Calculated properties

| crystal | symmetry | case | functional | remark | result |
|---|---|---|---|---|---|
| clean Co(0001) | - | reaction Hf(NMe2)4 → Hf(NMe2)3* + NMe2* (Hf(NMe2)4 = tetrakis(dimethylamido)hafnium) at a full inhibitor layer of aniline (bound by aniline → C6H6N* + ½ H2; 2.0 per nm²), less one molecule per cell,, lateral cell area: 1.47 nm² | r2SCAN+rVV10 | not checked against measurements | reaction energy before product desorption, relative to the separated reactants -1.99 eV |
| amorphous oxide with a metal composition of In:Ga:Zn = 1:2:1 | - | O atom (bonded to 2 In and 1 Ga at 1.90 to 2.18 Å), sample 2, generated by quenching, no defect introduced | r2SCAN with semicore states | such values missed their lab check; a learned potential made the glass | oxygen-17 quadrupolar coupling C_Q 3.78 MHz |
| dissociation of adsorbed CH3OH into adsorbed CH2OH and H on Ni(111) | - | - | r2SCAN+rVV10//rev-vdW-DF2 | the same calculation in rev-vdW-DF2 missed its lab check | activation energy from the adsorbed reactant 0.98 eV; transition-state energy relative to the gas-phase reactant 0.24 eV |
| InGaZnO4 | P2/m | Al on Ga's site next to a vacancy of O, with its cations ordered, on the O site with 2 Ga + 2 Zn neighbours at a mean 1.99 Å, net spin 1 μB at charge +1 and 0 μB at charge 0, in a metastable form at charge +1 | DD-r2SCAN | one charge is never the lowest (negative U); the pair isn't bound at some charges; such barriers missed their lab check, and real ones can be far lower | non-radiative electron-capture barrier by Marcus theory, starting from charge state +1 0.00 eV; classical barrier for hole capture at charge state 0 (configuration-coordinate diagram) 0.50 eV; Marcus-theory energy barrier to hole capture, initial charge 0 0.51 eV |
| clean Ru(0001) | - | (cyclopentadienyl)tris(dimethylamido)hafnium adsorbed on a full inhibitor layer of acetic acid (bound by AcOH → C2H3O2* + ½ H2; 7.6 per nm²), lateral cell area: 1.57 nm² | r2SCAN+rVV10 | not checked against measurements | molecular ΔE_ads (negative for binding) -0.59 eV |
| bare Cu(111) | - | ordered monolayer of the alkyne C6H10 (R-C≡CH → RCC* + ½ H2, R = butyl) | BEEF-vdW on rev-vdW-DF2 geometries | this kind of calculation missed its lab check | grafting density σ with minimum energy per molecule (σ = 3.64, 4.55 or 5.21) 3.64 molecules/nm² |
| O interstitial at the Σ9 [1-10](114) symmetrical tilt boundary in bcc W | - | GB area per O atom 0.21 nm², pulled perpendicular to the GB at 0 K with Poisson contraction suppressed, GBs spaced 13 Å apart in a 34-site bicrystal of minimum transverse size 4.5 Å, strain referred to the length L_0 of the pure bicrystal | DFT-r2SCAN | not fully relaxed | radius of the largest empty sphere between nuclei at 15% strain 2.7 Å; largest lateral slip between neighbouring atoms (at 15% strain) 2.1 Å |
| fluorinated (-111)-oriented slab of monoclinic HfO2 with 18.3 × 10¹⁴ fluorine atoms per cm² | - | ligand transfer F* + AlCl(CH3)2 → Cl* + AlF(CH3)2, which hands Cl to a top Hf atom (originally bonded to 5 F and 3 O; already with 1 Cl in place of as many F), lateral cell area of 1.31 nm² | HSE06-D3(BJ)//r2SCAN+rVV10 | r2SCAN+rVV10 missed its lab check on barriers; a lower path may exist; the ligand ends on another atom; the starting surface has a lower form; the surface is metastable, as it has a lower form | E_a,overall (largest rise from any state to a later one, incl. desorption) 1.52 eV |
| (111)-oriented silicon passivated with one hydrogen atom on each topmost atom | - | ordered monolayer of the alkene C4H8 (Si-H* + R-CH=CH2 → Si-CH2CH2R*, R = ethyl), coverage 3.91 molecules nm⁻², 2 per surface cell | rev-vdW-DF2 | not checked against measurements | reaction energy per molecule relative to the uncoated surface and gas-phase molecules (negative = favorable) -1.55 eV; monolayer formation energy per unit area from the uncoated surface and the gas (negative if favourable) -6.1 eV/nm² |
| ZrO2 | Pca21 | Be on Zr's site, with the pure elements as reservoirs | rev-vdW-DF2 with HSE06 band edges | not checked against measurements | formation energy with the Fermi level at midgap 5.17 eV; energetically most favorable charge state, Fermi level halfway between VBM and CBM -2 e |
| the aqueous cleavage of the Si-O bond of Si(OH)-O at a bridgehead of the cage Si(OSiH2O)3SiH (a cluster model of SiO2) by HF | - | 3 further explicit waters, etchant at 1 mol/L, associative path | r2SCAN-D4/SMD//B3LYP-D4 | this method missed its lab check | free energy of the pre-reaction complex with respect to the isolated reactants at 25 °C 23.4 kJ mol⁻¹; ΔG‡(TS1) vs. separated reactants (Si–F formation + H transfer, 25 °C) 54.3 kJ mol⁻¹; Gibbs free energy of the intermediate (adduct) relative to the separated reactants at 25 °C 42.4 kJ mol⁻¹; G(product complex) − G(separated reactants) at 25 °C -4.2 kJ mol⁻¹ |
| hydroxylated α-cristobalite SiO2(101) with 4.9 single silanols per nm² | - | reaction O-Hf(MeCp)2(OMe)* → O-HfH(MeCp)2* + H2C=O (β-hydride elimination; following O-H* + Hf(MeCp)2Me(OMe) → O-Hf(MeCp)2(OMe)* + CH4; the grafted Hf is bonded to one O of the surface), 1.63 nm² slab cell | r2SCAN+rVV10 | - | ZPE correction to the barrier -0.16 eV; ZPE correction to the reaction energy, with separated products as the final state -0.24 eV |
| a-Si:H supercell of composition H12Si108 (hydrogen atomic fraction 10%) | - | reaction Si-H + HF → Si-F + H2 of one molecule with one Si-H bond, at one 1.49 Å bond picked for a low transition state, with the attacked Si bonded to H at 1.49, H at 1.49, Si at 2.30 and Si at 2.30 Å, and the leaving H to Si at 1.49 Å, the 1st of 2 such | transition-state theory on r2SCAN+rVV10 | not checked against measurements; a learned potential made the glass; other bonds change too; the highest of 2 saddles; no tunnelling or back reaction | decadic logarithm of the kinetic prefactor in s⁻¹ with the zero-point vibrational term at 25 °C 12.5; log10 of the first-order rate constant in s⁻¹ at 400 °C for a molecule adjacent to the bond 1.8; decadic logarithm of the kinetic prefactor in s⁻¹ with the zero-point vibrational term at 400 °C 11.7; log10 of the first-order rate constant in s⁻¹ at 900 °C for a molecule adjacent to the bond 5.7; decadic logarithm of the kinetic prefactor in s⁻¹ with the zero-point vibrational term at 900 °C 11.4 |
| Ge(SiH3)2 + SiH3 dissociation channel of the isolated Ge(SiH3)3 molecule | - | - | B2GP-PLYP-D3(BJ)//ωB97X-D3(BJ) | not checked against measurements | dissociation energy at 0 K 2.41 eV |
| polar orthorhombic (Pca21) ZrO2 with La on 12.5% of the cation sites and compensating vacancies on 3.12% of the O sites | - | (001) film at 0% biaxial strain, one quasi-random Zr28La4O62 cell | r2SCAN+rVV10 | not checked against measurements; the polar phase is strongly distorted | orientationally averaged static dielectric constant, clamped cell 29.6; ε_zz^S (static, z along the film normal) 34.7; average high-frequency dielectric constant ε_∞ 4.94; ε_aa(0) at fixed strain, a being the long axis 23.8; static relative permittivity ε_r along the b axis at constant strain 30.4; κ along the polar axis c (static, fixed strain) 34.7 |
| CH3Cl adsorbed on Co/Si-terminated CoSi2(110) | - | - | rev-vdW-DF2 | this method missed its lab check on binding energies | free energy of adsorption with harmonic vibrational contributions at 200 °C and 10 Pa 0.56 eV; free energy of adsorption with harmonic vibrational contributions at 300 °C and 10 Pa 0.77 eV; free energy of adsorption with harmonic vibrational contributions at 400 °C and 10 Pa 0.98 eV |